First-principles data

At the DFT-r2SCAN level, the (110) facet of AlInN$_2$ (space group #122) (outermost layer N, subsurface InAl) shows an energy of occupied surface states above the valence band maximum of 0.37 eV and an azimuthally averaged tensile surface stress of -0.4 N/m.